DFT results

At the scalar-relativistic MP2 level, the isolated neutral Kr–Rb diatomic system (lowest-energy electronic solution found, head-on encounter, energy as E$_{CM}$) (remark: not checked against measurements) shows an internuclear separation at closest approach for E = 1 eV of 2.646 Å, an internuclear separation at closest approach for E = 3 eV of 2.313 Å, an internuclear separation at closest approach for E = 10 eV of 1.936 Å, an internuclear separation at closest approach for E = 30 eV of 1.577 Å, an internuclear separation at closest approach for E = 100 eV of 1.188 Å and an internuclear separation at closest approach for E = 300 eV of 0.886 Å. According to PBEsol + Landauer transport, H_i at the (101) twin boundary in NiSi (MnP structure) (boundary loaded with 0.99 solute atoms per nm²) (remark: the same calculation in r2SCAN missed its lab check on pure metals' clean boundaries; a lower structure may exist; may not be converged) has an increase in resistance-area product over the clean boundary of -0.18 fΩ m², a resistance-area product of 1.42 fΩ m², a mean probability of electron backscattering at the interface of 47.3 % and a Landauer G/A of 0.3329 ×10¹⁵ S/m². According to ωB97M-V/SMD//B3LYP-D4, the aqueous oxidation of the Ge-Si bond of Ge(GeH3)(SiH3)(OH)-SiH3 (a cluster model of SiGe) by HO2⁻ (3 further explicit waters, etchant at 1 mol/L, multistep oxidation) (remark: this method missed its lab check; ωB97M-V's barriers for Ge and SiGe are far above those from measured etch rates) has a Gibbs free energy of activation ΔG‡ at 25 °C for the greatest climb from the reactants or any previously reached minimum of 45.3 kJ mol⁻¹, a log10 of the per-bond transition state theory rate in s⁻¹ at 25 °C in 1 M etchant of 4.9 and a log k$_{2}$ (Eyring, per bond, k$_{2}$ in M⁻¹ s⁻¹, 25 °C, infinite dilution) of 7.3. According to HSE06 + Boltzmann transport with a constant mean free path, SrGaSn (space group No. 194) (r2SCAN-relaxed structure) (remark: the same calculation in r2SCAN missed its lab check; so anisotropic that a polycrystal's value can lie far from the mean) has an ordinary R$_{H}$ at 295 K (H ∥ a, low-field limit, negative if electron-like) of -28.5 ×10⁻¹⁰ m³/C, an ordinary Hall coefficient R$_{0}$ in the low-field limit (T = 295 K, H ∥ c, negative for electrons) of -8.05 ×10⁻¹⁰ m³/C and an ordinary Hall effect (OHE) coefficient averaged over orientations at 295 K (weak field, negative for electrons) of -21.7 ×10⁻¹⁰ m³/C. According to r2SCAN+rVV10, fluorinated monoclinic ZrO$_{2}$(001) with 7.5 bridging fluorine atoms per nm², after adsorbing 5.6 HF molecules per nm² (1.07 nm² surface cell) (remark: a rebuilt layer, which a real surface needn't reach; from a provisional projection) has an arithmetic mean of the H-O ICOHP over added H atoms bonded to 1 O of -9.22 eV and an ICOBI-derived mean bond order of H–O bonds formed by added H having 1 O in the first coordination shell of 0.74. According to scalar-relativistic r2SCAN, the isolated neutral Li–Se diatomic system (projectile: Se, target: Li at rest, energy: lab frame, scattering: classical, potential: repulsive part, state: lowest found) (remark: not checked against measurements) has a S$_{n}$ at 1238 eV of 323 eV Å², a S$_{n}$ at 3714 eV of 497 eV Å², a S$_{n}$ at 12379 eV of 661 eV Å² and a S$_{n}$ at 37137 eV of 739 eV Å². At the r2SCAN level, a Na$_\text{Zr}$ center in hafnium zirconate (space group No. 65) shows a Bader charge on Na for defect charge state q = -1 of 0.87 e and a Bader charge on Na for defect charge state q = -3 of 0.87 e. According to r2SCAN+rVV10, the reaction Zn* + 2 F* + 2 CH3SH(g) → Zn vacancy + Zn(SCH3)2(g) + 2 HF(g) at a top Zn atom (originally bonded to 4 F and 1 O) on fluorinated wurtzite ZnO(10-10), with 11.9 F per nm² (1.34 nm² cell) (remark: this method missed its lab check on which materials etch; the surface is metastable, as it has a lower form) has an energy of the overall reaction per atom removed of 2.35 eV. At the r2SCAN-D4//ωB97X-D3(BJ) level, the gas-phase DEA reaction TeOCl$_{2}$ + e⁻ → TeCl$_{2}$ + O⁻ (remark: not checked against measurements) shows a thermodynamic threshold (T = 0 K) of 2.47 eV. According to LAK on r2SCAN geometries, an O atom (bonded to 2 In and 2 Ga; 3.60 Å from the defect) at an O vacancy holding two H (charge 0; as two H on metals; the missing O was bonded to 2 In, 1 Ga and 1 Zn; nearest metals Ga at 2.0 Å, In at 2.4 Å, Zn at 2.4 Å, In at 2.5 Å and In at 3.2 Å) in amorphous oxide with a metal composition of In:Ga:Zn = 4:1:1 (remark: such values missed their lab check; a learned potential made the glass) has an oxygen-17 quadrupolar coupling C_Q of 2.09 MHz. According to r2SCAN, dual cation-doped m-Hf$_{0.5}$Zr$_{0.5}$O$_{2}$ (P21/c) with La on 6.25% and Sc on 6.25% of cation sites and charge-compensating vacancies on 3.12% of O sites (zero pressure, one Hf$_{14}$Zr$_{14}$La$_{2}$Sc$_{2}$O$_{62}$ SQS) (remark: not checked against measurements) has a shortest axis of the pseudocubic unit cell of 5.174 Å, an intermediate pseudocubic lattice parameter of 5.221 Å and a longest pseudocubic lattice parameter of 5.313 Å. According to RPBE, a lone Mo adatom on the Al-alloyed Co(0001) surface, with Al in 25% of top-layer sites (remark: the same calculation in r2SCAN+rVV10 missed its lab check on metal adatoms; the added element's arrangement is assumed) has an adsorption energy relative to the free atom (negative = bound) of -3.661 eV. At the PBE0-D3(BJ) level, the gas-phase reaction LaCp2(NHtBu) → LaCp2 + NHtBu shows an initial-state La-N bond length for the ligand that is lost of 2.271 Å, an overall Wiberg-Mayer bond order between the leaving ligand and the rest of the complex of 1.04, a relaxed force constant of the breaking bond of 172 N/m, a total Bader charge of the departing ligand in the reactant complex of -0.65 e and an unrelaxed electronic dissociation energy of 366 kJ mol⁻¹. At the transition-state theory on rev-vdW-DF2//r2SCAN+rVV10 (no better than guessing on published processes) level, the initial uptake of tetrakis(dimethylamido)hafnium after the inhibitor (diethylamino)trimethylsilane (100 Pa; a full layer wherever it stays) on bare W(110) versus amorphous Si$_{3}$N$_{4}$ with 4.3 NH$_{2}$ and 4.3 NH per nm² (precursor partial pressure 10 Pa) (remark: this method missed its lab check on sticking probabilities; first steps on ideal surfaces, not a film's selectivity; one patch of a glass that a learned potential made; the slab has a lower form; this approach missed its lab check on selectivity; uptake on W(110) may be too high) shows a log10(R_W(110)/R_Si$_{3}$N$_{4}$) for uptake at 150 °C of -15.8, a log10(R_W(110)/R_Si$_{3}$N$_{4}$) for uptake at 250 °C of -12.8 and a log10(R_W(110)/R_Si$_{3}$N$_{4}$) for uptake at 350 °C of -10.8. According to LDA, a rocksalt-structured MgO/BeO superlattice with (110) interfaces (repeat unit of 2 then 1 cation planes, zero applied stress, space group P21/m, axes a ≤ b of the pseudocubic cell) (remark: not checked against measurements) has a unit cell parameter a of 4.064 Å, a lattice constant b of 4.064 Å, a c-axis lattice constant of 4.256 Å, a V/f.u. of 17.53 Å³ and a maximum angular distortion of the unit cell from 90° of 2.3 deg. At the harmonic transition-state theory on r2SCAN+rVV10//rev-vdW-DF2 level, *CHCHCHCHCH → *CHCHCHCCH + *H on NbSi$_{2}$(10-12) (Si-terminated) (remark: the same calculation in rev-vdW-DF2 missed its lab check on barriers) shows a base-10 logarithm of the forward reaction rate constant in s⁻¹ at 200 °C of 6.5, a base-10 logarithm of the forward reaction rate constant in s⁻¹ at 300 °C of 7.6, a base-10 logarithm of the forward reaction rate constant in s⁻¹ at 400 °C of 8.5 and a log10 of the reverse rate coefficient in s⁻¹ per surface site at 300 °C, for unit coverages of the reacting species of 3.0.